First-principles data

Compound, Symmetry, Case, Method, Remark, Result
Ti4N5, I4/m, +5.4% shear strain between [110] and [001], LAK, -, DOS near E_F (about ±0.2 eV) 0.231 states/eV per atom
trigonal O8PbSc4Sr, No. 162, -, DSH, -, calculated band gap 5.50 eV
cubic silicon(IV) bromide, No. 217, at 0.5 GPa, r²SCAN, -, electron band mass 1.14 m_0
monoclinic Fe2Pd7Pt3, No. 12, -, SOGGA, -, DOS near E_F (about ±0.4 eV) 1.073 states/eV per atom; spin polarization around the Fermi energy -23.96 %; max. atomic spin moment m_s 3.281 μB
orthorhombic phosphorus(III) fluoride, No. 40, at 2 GPa, r2SCAN+D3(BJ), doubtful, hole effective mass (harmonic mean over directions) 5.735 m_0
monoclinic Co4Cu8Fe, No. 12, at 8 GPa, HISS, -, DOS near E_F (about ±0.4 eV) 0.234 states/eV per atom; spin polarization around the Fermi energy -17.39 %; max. atomic spin moment m_s 3.219 μB
triclinic Hg2MgS6Zn3, No. 1, -, HSE06, -, Debye temperature (elastic) 265.4 K
ZrGeO4, I41/a, -, PBEsol, doubtful, hole effective mass (harmonic mean over directions) 1.459 m_0
cubic IrRu7, No. 225, +1.5% shear strain between [110] and [001], GFN1-xTB (tight binding), -, total energy per atom referenced to zero strain 1.839 meV atom⁻¹; shear stress σ_s 2.852 GPa
orthorhombic CdMg3P3Rb, No. 25, -, mBEEF, -, electron band mass 0.42 m_0
monoclinic Hf2O8SiSn, No. 10, -, DD-RSH-CAM, -, calculated smallest direct gap 5.298 eV
tetragonal Br5Cs2OTa, No. 107, -, r²SCAN, doubtful, electron band mass 1.38 m_0
cubic HfNi4Zn, No. 216, -, PET-OMat-S (machine-learned potential), -, atomic volume 12.7 A^3/atom
CN, Pnnm, -, HSE06, "doubtful: the k-points may have missed a band edge, or a crossing of bands", electron band mass 0.98 m_0
monoclinic HgLi2Se3SiTe, No. 9, -, r²SCAN, -, hole effective mass (harmonic mean over directions) 0.669 m_0; energy relative to the ordered Cm structure 0.805 meV atom⁻¹
orthorhombic Cd2STe, No. 38, -, r2SCAN+rVV10, -, DOS near E_F (about ±0.2 eV) 0.188 states/eV per atom; ⟨v_F⟩ 5.145 10⁵ m/s
monoclinic In4Na4Po3Te, No. 8, -, r²SCAN, -, atomic volume 33.4 A^3/atom
rhombohedral Cd5Mg2Te7, No. 160, -, PBEsol, -, electron band mass 0.08 m_0
cubic NiRhTe, No. 216, -, SevenNet-l3i5 (machine-learned potential), -, stiffness matrix element C11 109.5 GPa; stiffness matrix element C12 127.9 GPa; stiffness matrix element C44 -62.64 GPa
orthorhombic GePdS, No. 29, "+1.5% biaxial strain in the (010) plane, other dimensions held", LDA, doubtful: the gap is so narrow that the bands may be crossed or inverted, calculated smallest direct gap 0.446 eV
Sc2O3, C2/m, +2.4% shear strain between [001] and [010], SOGGA11, doubtful, electron band mass 3.03 m_0
rhombohedral As2PtRb4, No. 166, -, LDA, -, atomic volume 35.8 A^3/atom
orthorhombic O6Si2Zr, No. 21, at 5 GPa, r2SCAN0, -, calculated band gap 7.76 eV
orthorhombic Pb4SSe2Te, No. 67, -, PBEsol, -, atomic volume 28.9 A^3/atom
monoclinic AlGa4InO12Sc2, No. 5, +1% uniaxial strain along [100], PBEsol, -, total energy per atom referenced to zero strain 0.449 meV atom⁻¹; applied uniaxial stress (σ > 0 for tension) 1.578 GPa
P2O2Te, I4/mmm, -, HSE12, -, calculated band gap 0.00 eV
cubic CdCu4Zr, No. 216, -, HSE06, -, bulk modulus B 125 GPa
tetragonal GeO8SiSn2, No. 119, -, PBEsol, -, bulk modulus B 197 GPa
orthorhombic NiRu7Si6V2, No. 42, "-2.25% biaxial strain in the (001) plane, other dimensions held", MACE-MPA-0 (machine-learned potential), -, total energy per atom referenced to zero strain 26.95 meV atom⁻¹; average of the two in-plane principal stresses (tension taken as positive) -16.12 GPa
tetragonal Ga2MoNb2, No. 127, -, r²SCAN, -, formation energy per atom -0.34 eV atom⁻¹
SbB3N2P2, P3m1, -, WC, -, calculated band gap 0.00 eV
TiCuAg3Al, Amm2, -, PBEsol+SOC, -, DOS near E_F (about ±0.2 eV) 0.371 states/eV per atom